DFT results

We ran SevenNet-l3i5 (machine-learned potential) on a neutral Cs interstitial in CsSrF3 in P4/mbm (30-atom cell, from the pure elements) and found that its formation energy is 1.0 eV.
We ran r2SCAN+rVV10 on a 2D sheet of GaInSTe in P-3m1 (3 monolayers) (remark: doubtful) and found that its electron affinity is 5.0 eV.
We ran LDA on Co(Hf)⁰ in full-Heusler GaCo2Hf (supercell size: 32 atoms) and found that its density of states within about 0.4 eV of the Fermi level is 0.790 states/eV per atom, its spin polarisation near the Fermi level is -1.06 %, its net spin moment of the cell is 6.9 μB and its largest spin moment on one atom is 1.066 μB.
We ran HSE06 on Ta(Nb)⁰ in Nb2Ta3N5 in P-6m2 (40-atom simulation cell, with respect to the elemental phases) (remark: doubtful: it includes the strain energy of another functional's geometry) and found that its formation energy is 0.0 eV.
When a Lu2Si2O7(010) slab in P21/c (slab thickness = 10.6 Å) is calculated with HSE06, the ionization potential is 7.8 eV.
We ran PBEsol on a β-Co2As2O7(110) slab in C2/m (slab thickness = 5.0 Å) and found that its surface energy is 0.6 J/m².
When In(Tl) in TlLi2 in Cmcm (1 of 12 replaced) is calculated with SOGGA, the density of states within about 0.4 eV of the Fermi level is 0.284 states/eV per atom.
We ran r2SCAN on W5Mo5Ge6 in P1 and found that its lattice constant a is 4.984 Å, its lattice constant b is 7.386 Å and its lattice constant c is 7.386 Å.
We ran WC on a CdF2(110) slab in P42/mnm (slab thickness = 18.1 Å) and found that its electron affinity is 5.6 eV. Experiment gives CdF2 (fluorite, Fm-3m) an electron affinity of 4 eV (single crystal, photoemission yield).
We ran PET-OMat-S+D3(BJ) (machine-learned potential) on Ag2NaCl3 in I4/mmm and found that its bulk modulus is 43 GPa.
When Sn3Nb4 in I4/mmm is calculated with PET-OMat-S (machine-learned potential), the volume is 20 Å³ per atom.
When a Ga3BNAs3(010) slab in Cm (slab thickness = 5.5 Å) is calculated with r2SCAN, the surface energy is 0.5 J/m².
We ran PBEsol on RhIr3Ta12 in Fm-3 and found that its volume is 17 Å³ per atom.
We ran PBEsol+DMFT on Br(O) in tetragonal zircon VBiO4 (1 of 24 replaced) and found that its largest lasting moment of a d shell in the paramagnet is 0.951 μB and its largest instantaneous moment of a d shell is 1.623 μB.
We ran PBEsol on Sr2Ba2SeTe3 in Cmmm (remark: doubtful) and found that its mean electron effective mass is 0.36 electron masses.
When CuZr4C2N in R-3m is calculated with MACE-MPA-0 (machine-learned potential), the elastic constant C44 is 80.50 GPa, the Poisson's ratio (Hill average) is 0.257, the longitudinal speed of sound in a polycrystal is 6.441 km/s, the transverse speed of sound in a polycrystal is 3.682 km/s and the elastic Debye temperature is 502.0 K.
When a thin film exposing the (001) face of Sn2Ag2Ba3 (around 8 Å in thickness, indices relative to the ordered structure's axes, outermost Sn exchanged for Si) is calculated with rMS-RPBEl, the work function is 2.0 eV.
We ran HSE06 on an Al2Cs2P2S(010) slab in C2/m (slab thickness = 9.9 Å) and found that its calculated band gap is 2.3 eV.
We ran HSE06 on Cd substituting for In in LiZrPdIn in F-43m (1 in 8) and found that its calculated widest gap near the Fermi level is 0.779 eV and its calculated gap between filled and empty levels is 0.000 eV.
When a thin film exposing the (001) face of HfIn2O5 (around 11 Å in thickness, indices relative to the ordered structure's axes, outermost In exchanged for Sc) is calculated with PBEsol, the electron affinity is 2.4 eV.
When NiFe3 in Fm-3m is calculated with LDA, the density of states within about 0.4 eV of the Fermi level is 1.332 states/eV per atom, the spin polarisation near the Fermi level is -36.24 %, the largest spin moment on one atom is 2.482 μB, the magnetocrystalline anisotropy (positive for an easy axis) is 0.000 meV/atom, the magnetocrystalline anisotropy per volume (positive for an easy axis) is 0.000 MJ/m³ and the orbital moment of the most magnetic element is 0.051 μB.
We ran HSE06 on a NiSeS(001) slab in P213 (slab thickness = 8.5 Å) (remark: doubtful) and found that its electron affinity is 4.9 eV.
When In2PAs in P-6m2 is calculated with PBEsol, the calculated band gap is 0.0 eV.
We ran HSE03 on Al(Pt) in Cu3Au-type Pt3Cr (1 of 24 replaced) and found that its density of states within about 0.4 eV of the Fermi level is 0.631 states/eV per atom, its spin polarisation near the Fermi level is 32.94 % and its largest spin moment on one atom is 3.447 μB.
When a neutral O vacancy (next to 1 Te) in Rb2TeO4 in I4/mmm (35-atom cell) is calculated with HISS, the calculated widest gap near the Fermi level is 3.801 eV and the calculated gap between filled and empty levels is 3.801 eV.
We ran r2SCAN+rVV10 on a Zn3Sr(100) slab in C2/m (slab thickness = 15.2 Å) and found that its surface energy is 0.9 J/m².
When C(N) (site 7 of 7) in Al3Ga4N7 in R3m (4.76% C doping) is calculated with PBEsol (remark: doubtful), the net spin moment of the cell is 0.119 μB and the largest spin moment on one atom is 0.027 μB.
We ran PBEsol on Ru2Fe6Ir in Immm (remark: doubtful) and found that its net magnetic moment is 0.4 μB per atom.
We ran PBEsol on Pt(W) in scheelite WSrO4 (25% Pt doping) and found that its net spin moment of the cell is 2 μB and its largest spin moment on one atom is 0.561 μB.
When a neutral Si vacancy (site 2 of 2) in Mg3Y2Si3N8 in Pm (32-atom cell, from the pure elements) is calculated with PBEsol (remark: doubtful), the formation energy is 11.1 eV.
We ran PBEsol on TaTlCsCl6 in P3m1 and found that its volume is 28 Å³ per atom.
We ran r2SCAN on Nb(i)⁰ in Nb10Si7 in P-31m (Nb-rich environment, 34 atoms per supercell) and found that its formation energy is 3.1 eV.